Simulation summary

RuO<sub>4</sub> on Ge(100)-(2×1) with each dimer atom capped by a single Cl, not dissociated, surface concentration 0.78E14 cm-2
functional: r2SCAN+rVV10
remark: not checked against measurements; at best metastable, as a reacted form is lower in r2SCAN+rVV10; a bond of the surface opens
adsorption energy, negative when adsorption is favourable: -0.87 eV

ZrCl<sub>4</sub> adsorbed on OH/H<sub>2</sub>O-terminated AlN(0001), 3 OH and 1 H<sub>2</sub>O per 4 top Al atoms, not dissociated, surface concentration 1.00E14 cm-2
functional: r2SCAN+rVV10
remark: not checked against measurements; partly dissociated, with a bond stretched by over 18%; the slab has an unscreened polarization field; the surface is metastable, as it has a lower form; a bond of the surface opens
adsorption energy, negative when adsorption is favourable: -2.20 eV

Ir(EtCp)(chd) adsorbed on Ir(211) precovered with 7.7 CO per nm², 1.82 nm² cell, chd: 1,3-cyclohexadiene
functional: rev-vdW-DF2
remark: this method missed its lab check on clean surfaces; an adsorbate's ring lies on the surface, and has nearly left its metal
surface binding energy of the adsorbate, E<sub>b</sub> (negative if bound): -2.38 eV
adsorption energy relative to that on the clean surface (positive = destabilized): 2.59 eV

CH3 adsorbed on Al-terminated Al3Ta(110) precovered with 2.9 C2H5 per nm², 1.4 nm² cell
functional: RPBE//rev-vdW-DF2
remark: the same calculation in rev-vdW-DF2 missed its lab check on clean surfaces
surface binding energy of the adsorbate, E<sub>b</sub> (negative if bound): -1.58 eV
adsorption energy relative to that on the clean surface (positive = destabilized): 0.21 eV

Rh(C<sub>2</sub>H<sub>4</sub>)<sub>2</sub>(acetylacetonato) complex on Rh(111) pre-dosed with 7.6 CO per nm², 1.57 nm² cell, acac: acetylacetonate
functional: RPBE//rev-vdW-DF2
remark: the same calculation in rev-vdW-DF2 missed its lab check on clean surfaces
surface binding energy of the adsorbate, E<sub>b</sub> (negative if bound): 2.56 eV

HBr on GaN(0001) with H bonded to the outermost Ga layer, one free Ga site per four, not dissociated, surface concentration 0.95E14 cm-2
functional: ωB97M-V//r2SCAN+rVV10
remark: not checked against measurements; the slab has an unscreened polarization field; at best metastable, as a reacted form is lower in r2SCAN+rVV10
adsorption energy, negative when adsorption is favourable: -0.12 eV

SiMe3(NMe2) adsorbed on bare tetragonal SrTiO3(001), TiO2-ended, not dissociated, surface concentration 0.83E14 cm-2
functional: HSE06-D3//r2SCAN+rVV10
remark: not checked against measurements; the real surface's reconstruction is left out; at best metastable, as a reacted form is lower in r2SCAN+rVV10
adsorption energy, negative when adsorption is favourable: -1.81 eV

I adatom on Si-terminated IrSi(011) (b < a < c setting) with 8.9 I nm⁻² preadsorbed, surface cell area 1.57 nm²
functional: optB88-vdW//rev-vdW-DF2
remark: the same calculation in rev-vdW-DF2 missed its lab check on clean surfaces; the layer rearranges into a higher form than its reference, and a lower one may exist
surface binding energy of the adsorbate, E<sub>b</sub> (negative if bound): -0.88 eV
adsorption energy relative to that on the clean surface (positive = destabilized): 1.68 eV